DFT results

Formula; Symmetry; Case; Method; Remark; Result
CsKSn2Cl6; P4/mmm; -; DFT (PBEsol); -; average electron effective mass 0.14 m0
tetragonal Hf3SrO6; No. 123; -; MACE-MPA-0 (machine-learned potential); -; ΔH_f -2.90 eV per atom
orthorhombic AuTe2I; No. 51; biaxial ε_∥ = +3%, (010) plane; PBE+D3; doubtful; DOS near E_F (about ±0.2 eV) 0.133 states/eV per atom
tetragonal ordered Sn0.0625Ge0.0625Si0.875; No. 111; under uniaxial strain of +4.5% in the [001] direction, other dimensions fixed; DFT (PBEsol); -; "strain energy per atom 18.54 meV per atom; tension-positive uniaxial stress 6.235 GPa"